Calculated properties

amorphous InGaZnO_x (In/Ga/Zn molar ratio 2/1/1), In atom (neighbours O at 2.05, 2.05, 2.10, 2.17 and 2.35 Å; nearest metal In at 3.29 Å; 4.83 Å from the defect) at an O vacancy (charge +1; the missing O was bonded to 3 In and 1 Ga; nearest metals In at 1.9 Å, Ga at 2.2 Å, In at 2.7 Å, In at 3.4 Å and In at 3.6 Å) by LAK on r2SCAN geometries (remark: not checked against measurements; a learned potential made the glass; the isotropic part lacks core polarization; this form is never the stable one in HSE06) -> Fermi contact term for ¹¹⁵In 127 MHz, principal value of A(¹¹⁵In) with the smallest magnitude 123 MHz, principal ¹¹⁵In hyperfine coupling constant of intermediate magnitude 123 MHz, principal hyperfine parameter A$_{ii}$ of ¹¹⁵In (largest in magnitude) 137 MHz
In-Ga-O in the amorphous phase (In:Ga at. ratio 1:2), In atom (neighbours O at 2.15, 2.15, 2.16, 2.20, 2.21 and 2.63 Å; nearest metal Ga at 3.13 Å; 4.08 Å from the defect) at an O vacancy holding one H (charge 0; as H on metal; the missing O was bonded to 2 In and 1 Ga; nearest metals Ga at 1.6 Å, In at 2.2 Å, In at 2.7 Å, Ga at 3.1 Å and Ga at 3.4 Å) by LAK on r2SCAN geometries (remark: not checked against measurements; a learned potential made the glass; the isotropic part lacks core polarization; this form is never the stable one in HSE06) -> Fermi contact term for ¹¹⁵In 81.0 MHz, principal value of A(¹¹⁵In) with the smallest magnitude 77.0 MHz, principal ¹¹⁵In hyperfine coupling constant of intermediate magnitude 79.0 MHz, principal hyperfine parameter A$_{ii}$ of ¹¹⁵In (largest in magnitude) 87.0 MHz
amorphous InGaZnO$_4$, In atom (neighbours O at 2.00, 2.06, 2.17, 2.18 and 2.24 Å; nearest metal Zn at 3.09 Å; 4.73 Å from the defect) at an O vacancy holding two H (charge +1; as H2; the missing O was bonded to 2 In and 1 Ga; nearest metals In at 2.1 Å, Ga at 2.3 Å, In at 3.0 Å, Ga at 3.7 Å and Ga at 3.8 Å) by LAK on r2SCAN geometries (remark: not checked against measurements; a learned potential made the glass; it may ionize in a larger cell; the isotropic part lacks core polarization; this form is never the stable one in HSE06) -> Fermi contact term for ¹¹⁵In 137 MHz, principal value of A(¹¹⁵In) with the smallest magnitude 136 MHz, principal ¹¹⁵In hyperfine coupling constant of intermediate magnitude 136 MHz, principal hyperfine parameter A$_{ii}$ of ¹¹⁵In (largest in magnitude) 138 MHz
In-Ga-O in the amorphous phase (In:Ga at. ratio 1:1), In atom (neighbours O at 2.02, 2.07 and 2.16 Å; nearest metal In at 3.12 Å; 2.83 Å from the defect) with the most spin in its sphere at interstitial H (charge 0; as a hydroxyl; nearest metals Ga at 2.4 Å, Ga at 2.6 Å, In at 2.7 Å, In at 2.8 Å and Ga at 2.8 Å) by r2SCAN (remark: not checked against measurements; a learned potential made the glass; this method's Ga and In couplings were 30 to 70% too small in two measured radicals; the isotropic part lacks core polarization; this form is never the stable one in HSE06) -> Fermi contact term for ¹¹⁵In 4672 MHz, principal value of A(¹¹⁵In) with the smallest magnitude 4556 MHz, principal ¹¹⁵In hyperfine coupling constant of intermediate magnitude 4562 MHz, principal hyperfine parameter A$_{ii}$ of ¹¹⁵In (largest in magnitude) 4897 MHz
amorphous InGaZnO_x (In/Ga/Zn molar ratio 1/1/2), In atom (neighbours O at 2.09, 2.12, 2.20, 2.28 and 2.40 Å; nearest metal Zn at 3.21 Å; 2.24 Å from the defect) at an O vacancy (charge +1; the missing O was bonded to 2 In and 1 Ga; nearest metals Ga at 1.8 Å, In at 2.2 Å, In at 2.2 Å, Ga at 3.3 Å and Ga at 3.5 Å) by LAK on r2SCAN geometries (remark: not checked against measurements; a learned potential made the glass; it may ionize in a larger cell; the isotropic part lacks core polarization; this form is never the stable one in HSE06) -> Fermi contact term for ¹¹⁵In 768 MHz, principal value of A(¹¹⁵In) with the smallest magnitude 734 MHz, principal ¹¹⁵In hyperfine coupling constant of intermediate magnitude 740 MHz, principal hyperfine parameter A$_{ii}$ of ¹¹⁵In (largest in magnitude) 828 MHz
amorphous In-Ga-Zn oxide (In:Ga:Zn = 1:1:4), In atom (neighbours O at 2.12, 2.15, 2.17, 2.20 and 2.25 Å; nearest metal Ga at 3.00 Å; 2.13 Å from the defect) at an O vacancy (charge +1; the missing O was bonded to 1 In, 1 Ga and 1 Zn; nearest metals Ga at 1.7 Å, In at 2.1 Å, Zn at 2.4 Å, In at 3.5 Å and In at 3.5 Å) by LAK on r2SCAN geometries (remark: not checked against measurements; a learned potential made the glass; it may ionize in a larger cell; the isotropic part lacks core polarization; this form is never the stable one in HSE06) -> Fermi contact term for ¹¹⁵In 512 MHz, principal value of A(¹¹⁵In) with the smallest magnitude 491 MHz, principal ¹¹⁵In hyperfine coupling constant of intermediate magnitude 491 MHz, principal hyperfine parameter A$_{ii}$ of ¹¹⁵In (largest in magnitude) 555 MHz
amorphous InGaZnO_x (In/Ga/Zn molar ratio 2/2/1), In atom (neighbours O at 2.11, 2.16, 2.16, 2.17, 2.28 and 2.39 Å; nearest metal Ga at 3.06 Å; 2.95 Å from the defect) at interstitial H (charge 0; as H on metal; nearest metals Zn at 1.7 Å, Ga at 1.9 Å, In at 2.9 Å, Ga at 3.1 Å and In at 3.1 Å) by r2SCAN (remark: a learned potential made the glass; the structure isn't a minimum in HSE06; this method's Ga and In couplings were 30 to 70% too small in two measured radicals; the isotropic part lacks core polarization; this form is never the stable one in HSE06) -> Fermi contact term for ¹¹⁵In -39.2 MHz, principal value of A(¹¹⁵In) with the smallest magnitude -38.4 MHz, principal ¹¹⁵In hyperfine coupling constant of intermediate magnitude -38.5 MHz, principal hyperfine parameter A$_{ii}$ of ¹¹⁵In (largest in magnitude) -40.7 MHz
amorphous In$_2$O$_3$, In atom (neighbours O at 2.10, 2.14, 2.20, 2.21 and 2.32 Å; nearest metal In at 3.25 Å; 4.85 Å from the defect) at an O vacancy (charge +1; the missing O was bonded to 4 In; nearest metals In at 1.9 Å, In at 2.2 Å, In at 2.2 Å, In at 2.7 Å and In at 4.0 Å) by LAK on r2SCAN geometries (remark: not checked against measurements; a learned potential made the glass; it may ionize in a larger cell; the isotropic part lacks core polarization; this form is never the stable one in HSE06) -> Fermi contact term for ¹¹⁵In 76.0 MHz, principal value of A(¹¹⁵In) with the smallest magnitude 73.0 MHz, principal ¹¹⁵In hyperfine coupling constant of intermediate magnitude 74.0 MHz, principal hyperfine parameter A$_{ii}$ of ¹¹⁵In (largest in magnitude) 80.0 MHz
In-Zn-O in the amorphous phase (In:Zn at. ratio 1:1), In atom (neighbours O at 2.11, 2.16, 2.16, 2.22, 2.26 and 2.28 Å; nearest metal Zn at 2.97 Å; 5.42 Å from the defect) at an O vacancy (charge +1; the missing O was bonded to 1 In and 2 Zn; nearest metals Zn at 1.7 Å, Zn at 2.0 Å, In at 2.4 Å, In at 3.4 Å and Zn at 3.6 Å) by r2SCAN (remark: not checked against measurements; a learned potential made the glass; the structure isn't a minimum in HSE06; it may ionize in a larger cell; this method's Ga and In couplings were 30 to 70% too small in two measured radicals; the isotropic part lacks core polarization; this form is never the stable one in HSE06) -> Fermi contact term for ¹¹⁵In 54.4 MHz, principal value of A(¹¹⁵In) with the smallest magnitude 52.8 MHz, principal ¹¹⁵In hyperfine coupling constant of intermediate magnitude 52.9 MHz, principal hyperfine parameter A$_{ii}$ of ¹¹⁵In (largest in magnitude) 57.6 MHz
amorphous InGaZnO_x (In/Ga/Zn molar ratio 2/3/1), In atom (neighbours O at 2.07, 2.10, 2.17, 2.19 and 2.44 Å; nearest metal Ga at 3.13 Å; 2.13 Å from the defect) at an O vacancy (charge +1; the missing O was bonded to 1 In and 2 Ga; nearest metals Ga at 1.8 Å, In at 2.1 Å, Ga at 2.6 Å, Ga at 3.4 Å and Ga at 3.7 Å) by HSE06 on r2SCAN geometries (remark: not checked against measurements; a learned potential made the glass; this method's Ga and In couplings were 30 to 70% too small in two measured radicals; the isotropic part lacks core polarization; this form is never the stable one in HSE06) -> Fermi contact term for ¹¹⁵In 1681 MHz, principal value of A(¹¹⁵In) with the smallest magnitude 1632 MHz, principal ¹¹⁵In hyperfine coupling constant of intermediate magnitude 1639 MHz, principal hyperfine parameter A$_{ii}$ of ¹¹⁵In (largest in magnitude) 1773 MHz
amorphous InGaZnO_x (In/Ga/Zn molar ratio 4/2/3), In atom (neighbours O at 2.10, 2.11, 2.13, 2.24 and 2.25 Å; nearest metal Zn at 3.06 Å; 2.46 Å from the defect) at an O vacancy (charge +1; the missing O was bonded to 1 In, 1 Ga and 1 Zn; nearest metals Ga at 1.9 Å, Zn at 2.4 Å, In at 2.5 Å, Zn at 2.9 Å and In at 3.5 Å) by r2SCAN (remark: not checked against measurements; a learned potential made the glass; it may ionize in a larger cell; this method's Ga and In couplings were 30 to 70% too small in two measured radicals; the isotropic part lacks core polarization; this form is never the stable one in HSE06) -> Fermi contact term for ¹¹⁵In 134 MHz, principal value of A(¹¹⁵In) with the smallest magnitude 130 MHz, principal ¹¹⁵In hyperfine coupling constant of intermediate magnitude 131 MHz, principal hyperfine parameter A$_{ii}$ of ¹¹⁵In (largest in magnitude) 142 MHz
amorphous InGaZnO_x (In/Ga/Zn molar ratio 2/1/2), In atom (neighbours O at 2.08, 2.10, 2.23, 2.30, 2.33 and 2.52 Å; nearest metal Zn at 3.13 Å; 3.67 Å from the defect) at an O vacancy (charge +1; the missing O was bonded to 2 In and 2 Zn; nearest metals In at 2.3 Å, In at 2.3 Å, Zn at 2.7 Å, Zn at 3.1 Å and In at 3.7 Å) by LAK on r2SCAN geometries (remark: not checked against measurements; a learned potential made the glass; it may ionize in a larger cell; the isotropic part lacks core polarization; this form is never the stable one in HSE06) -> Fermi contact term for ¹¹⁵In 141 MHz, principal value of A(¹¹⁵In) with the smallest magnitude 140 MHz, principal ¹¹⁵In hyperfine coupling constant of intermediate magnitude 141 MHz, principal hyperfine parameter A$_{ii}$ of ¹¹⁵In (largest in magnitude) 143 MHz
amorphous In-Ga-Zn oxide (In:Ga:Zn = 3:1:1), In atom (neighbours O at 2.10, 2.12, 2.28 and 2.30 Å; nearest metal Ga at 3.22 Å; 2.1 Å from the defect) with the most spin in its sphere at an O vacancy (charge +1; the missing O was bonded to 4 In; nearest metals In at 2.1 Å, In at 2.2 Å, In at 2.6 Å, In at 2.6 Å and In at 3.7 Å) by HSE06 on r2SCAN geometries (remark: not checked against measurements; a learned potential made the glass; the structure isn't a minimum in HSE06; it may ionize in a larger cell; this method's Ga and In couplings were 30 to 70% too small in two measured radicals; the isotropic part lacks core polarization; this form is never the stable one in HSE06) -> Fermi contact term for ¹¹⁵In 2593 MHz, principal value of A(¹¹⁵In) with the smallest magnitude 2536 MHz, principal ¹¹⁵In hyperfine coupling constant of intermediate magnitude 2541 MHz, principal hyperfine parameter A$_{ii}$ of ¹¹⁵In (largest in magnitude) 2704 MHz
In-Ga-O in the amorphous phase (In:Ga at. ratio 1:5), In atom (neighbours O at 2.10, 2.14, 2.16, 2.16, 2.17 and 2.34 Å; nearest metal Ga at 2.95 Å; 4.62 Å from the defect) at an O vacancy (charge +1; the missing O was bonded to 3 Ga; nearest metals Ga at 1.5 Å, Ga at 2.4 Å, Ga at 2.7 Å, Ga at 2.8 Å and Ga at 3.1 Å) by r2SCAN (remark: not checked against measurements; a learned potential made the glass; it may ionize in a larger cell; this method's Ga and In couplings were 30 to 70% too small in two measured radicals; the isotropic part lacks core polarization; this form is never the stable one in HSE06) -> Fermi contact term for ¹¹⁵In 340 MHz, principal value of A(¹¹⁵In) with the smallest magnitude 335 MHz, principal ¹¹⁵In hyperfine coupling constant of intermediate magnitude 336 MHz, principal hyperfine parameter A$_{ii}$ of ¹¹⁵In (largest in magnitude) 349 MHz
amorphous InGaZnO_x (In/Ga/Zn molar ratio 2/1/3), In atom (neighbours O at 2.04, 2.06, 2.07 and 2.08 Å; nearest metal In at 3.31 Å; 2.78 Å from the defect) at an O vacancy (charge +1; the missing O was bonded to 2 In, 1 Ga and 1 Zn; nearest metals In at 1.9 Å, Zn at 2.2 Å, Ga at 2.3 Å, In at 2.8 Å and Zn at 3.7 Å) by r2SCAN (remark: not checked against measurements; a learned potential made the glass; this method's Ga and In couplings were 30 to 70% too small in two measured radicals; the isotropic part lacks core polarization; this form is never the stable one in HSE06) -> Fermi contact term for ¹¹⁵In 73.6 MHz, principal value of A(¹¹⁵In) with the smallest magnitude 69.9 MHz, principal ¹¹⁵In hyperfine coupling constant of intermediate magnitude 70.6 MHz, principal hyperfine parameter A$_{ii}$ of ¹¹⁵In (largest in magnitude) 80.4 MHz
amorphous InGaZnO_x (In/Ga/Zn molar ratio 1/4/1), In atom (neighbours O at 2.08, 2.11, 2.17, 2.21, 2.28 and 2.47 Å; nearest metal Zn at 3.15 Å; 5.01 Å from the defect) at an O vacancy (charge +1; the missing O was bonded to 3 Ga; nearest metals Ga at 1.7 Å, Ga at 2.0 Å, Ga at 2.1 Å, Ga at 2.8 Å and Ga at 3.4 Å) by r2SCAN (remark: not checked against measurements; a learned potential made the glass; this method's Ga and In couplings were 30 to 70% too small in two measured radicals; the isotropic part lacks core polarization; this form is never the stable one in HSE06) -> Fermi contact term for ¹¹⁵In 180 MHz, principal value of A(¹¹⁵In) with the smallest magnitude 177 MHz, principal ¹¹⁵In hyperfine coupling constant of intermediate magnitude 177 MHz, principal hyperfine parameter A$_{ii}$ of ¹¹⁵In (largest in magnitude) 185 MHz
amorphous InGaZnO_x (In/Ga/Zn molar ratio 4/1/1), In atom (neighbours O at 2.01, 2.12, 2.16, 2.16 and 2.21 Å; nearest metal In at 3.08 Å; 3.91 Å from the defect) at an O vacancy (charge +1; the missing O was bonded to 3 In and 1 Zn; nearest metals In at 2.2 Å, In at 2.3 Å, Zn at 2.6 Å, In at 2.6 Å and Ga at 3.3 Å) by HSE06 on r2SCAN geometries (remark: not checked against measurements; a learned potential made the glass; it may ionize in a larger cell; this method's Ga and In couplings were 30 to 70% too small in two measured radicals; the isotropic part lacks core polarization; this form is never the stable one in HSE06) -> Fermi contact term for ¹¹⁵In 205 MHz, principal value of A(¹¹⁵In) with the smallest magnitude 203 MHz, principal ¹¹⁵In hyperfine coupling constant of intermediate magnitude 204 MHz, principal hyperfine parameter A$_{ii}$ of ¹¹⁵In (largest in magnitude) 209 MHz
amorphous In-Zn oxide (In:Zn = 1:2), In atom (neighbours O at 2.14, 2.17, 2.25, 2.27 and 2.64 Å; nearest metal Zn at 2.84 Å; 1.81 Å from the defect) with the most spin in its sphere at an O vacancy (charge +1; the missing O was bonded to 2 In and 1 Zn; nearest metals Zn at 1.7 Å, In at 1.8 Å, In at 2.3 Å, In at 3.3 Å and Zn at 3.6 Å) by LAK on r2SCAN geometries (remark: not checked against measurements; a learned potential made the glass; the isotropic part lacks core polarization; this form is never the stable one in HSE06) -> Fermi contact term for ¹¹⁵In 2087 MHz, principal value of A(¹¹⁵In) with the smallest magnitude 2007 MHz, principal ¹¹⁵In hyperfine coupling constant of intermediate magnitude 2013 MHz, principal hyperfine parameter A$_{ii}$ of ¹¹⁵In (largest in magnitude) 2241 MHz
In-Zn-O in the amorphous phase (In:Zn at. ratio 1:5), metal with the most spin at an O vacancy (charge +1) by r2SCAN (remark: not checked against measurements; a learned potential made the glass; this method's Ga and In couplings were 30 to 70% too small in two measured radicals; the isotropic part lacks core polarization; such forms are almost never the stable ones; most sites may ionize in a larger cell) -> isotropic ¹¹⁵In hyperfine coupling (mean over 5 sites where that is In) 2137 MHz, minimum isotropic ¹¹⁵In hyperfine coupling constant among 5 sites where that atom is In 1004 MHz, A$_{iso}$(¹¹⁵In) (max. of 5 sites where that metal is In) 3814 MHz, scatter (1σ) of the isotropic ¹¹⁵In hyperfine coupling (over 5 sites where that is In) 1042 MHz
amorphous InGaZnO_x (In/Ga/Zn molar ratio 1/2/1), In atom (neighbours O at 2.11, 2.13, 2.17, 2.17, 2.23 and 2.36 Å; nearest metal Zn at 2.92 Å; 5.3 Å from the defect) at an O vacancy (charge +1; the missing O was bonded to 2 In and 1 Ga; nearest metals Ga at 1.9 Å, In at 2.2 Å, In at 2.3 Å, Zn at 2.9 Å and In at 3.7 Å) by r2SCAN (remark: not checked against measurements; a learned potential made the glass; this method's Ga and In couplings were 30 to 70% too small in two measured radicals; the isotropic part lacks core polarization; this form is never the stable one in HSE06) -> Fermi contact term for ¹¹⁵In 61.4 MHz, principal value of A(¹¹⁵In) with the smallest magnitude 58.8 MHz, principal ¹¹⁵In hyperfine coupling constant of intermediate magnitude 59.3 MHz, principal hyperfine parameter A$_{ii}$ of ¹¹⁵In (largest in magnitude) 66.3 MHz
In-Zn-O in the amorphous phase (In:Zn at. ratio 2:1), In atom (neighbours O at 2.07, 2.13, 2.21 and 2.22 Å; nearest metal Zn at 3.24 Å; 2.04 Å from the defect) with the most spin in its sphere at an O vacancy (charge +1; the missing O was bonded to 4 In; nearest metals In at 2.0 Å, In at 2.3 Å, In at 2.4 Å, In at 2.8 Å and Zn at 3.7 Å) by r2SCAN (remark: not checked against measurements; a learned potential made the glass; the structure isn't a minimum in HSE06; it may ionize in a larger cell; this method's Ga and In couplings were 30 to 70% too small in two measured radicals; the isotropic part lacks core polarization; this form is never the stable one in HSE06) -> Fermi contact term for ¹¹⁵In 3884 MHz, principal value of A(¹¹⁵In) with the smallest magnitude 3791 MHz, principal ¹¹⁵In hyperfine coupling constant of intermediate magnitude 3793 MHz, principal hyperfine parameter A$_{ii}$ of ¹¹⁵In (largest in magnitude) 4069 MHz
amorphous In-Ga-Zn oxide (In:Ga:Zn = 5:1:6), In atom (neighbours O at 2.04, 2.10, 2.13, 2.15 and 2.28 Å; nearest metal Zn at 2.91 Å; 2.52 Å from the defect) at interstitial H (charge 0; as H on metal; nearest metals Zn at 1.7 Å, In at 2.5 Å, Zn at 3.1 Å, In at 3.1 Å and In at 3.3 Å) by HSE06 on r2SCAN geometries (remark: a learned potential made the glass; the structure isn't a minimum in HSE06; this method's Ga and In couplings were 30 to 70% too small in two measured radicals; the isotropic part lacks core polarization; this form is never the stable one in HSE06) -> Fermi contact term for ¹¹⁵In -102 MHz, principal value of A(¹¹⁵In) with the smallest magnitude -89.0 MHz, principal ¹¹⁵In hyperfine coupling constant of intermediate magnitude -107 MHz, principal hyperfine parameter A$_{ii}$ of ¹¹⁵In (largest in magnitude) -109 MHz